Calculated properties

[PBEsol] Mg3Cd3S5Se (space group Pm), neutral Cd-on-Mg antisite (site 2 of 3), 24-atom cell: computed widest gap near the Fermi level = 1.406 eV, computed gap between filled and empty levels = 1.406 eV
[r2SCAN] rhombohedral potassium niobate (space group R3m), Pb_Nb, 1 in 7: lattice constant a = 5.720 Å, lattice constant c = 7.017 Å, mean distance from the doped site to its 6 nearest neighbours = 2.145 Å, change in volume per atom = 1.889 %
[r2SCAN] Ba2PtInO6 (space group Fm-3m), V_O⁰, 30-atom cell: density of states within about 0.4 eV of the Fermi level = 0.500 states/eV per atom
[SevenNet-l3i5 (machine-learned potential)] Ni7Si (space group Fm-3m), neutral Si vacancy, 32-atom cell, Ni-rich: defect formation energy = 1.29 eV
[HSE06] InGa6P7 (space group R3), V_Ga⁰ (site 2 of 2), 28-atom cell: computed widest gap near the Fermi level = 1.358 eV, computed gap between filled and empty levels = 0.297 eV, net spin moment of the cell = 3 μB, largest spin moment on one atom = 0.320 μB
[r2SCAN+D4] calcium indate (space group Cmcm), V_O⁰ (next to 2 Ca and 3 In), 28-atom cell, from the pure elements: defect formation energy = 4.93 eV
[r2SCAN] Sn7Ge2Si5 (space group Imm2), Ga_Sn (site 6 of 7), 1 in 14: lattice constant a = 4.166 Å, lattice constant b = 4.231 Å, lattice constant c = 42.86 Å, mean distance from the doped site to its 4 nearest neighbours = 2.543 Å, change in volume per atom = -1.693 %
[LDA] Nb2FeB2 (space group P4/mbm): volume = 10.8 Å³/atom